Computed values

tetragonal titanium trialuminide (001) deposited on orthorhombic Gd3NbO7(010)
functional: r2SCAN+rVV10
minimum atom–atom distance between film and substrate: 1.79 Å
potential step due to the interface dipole: 0.468 eV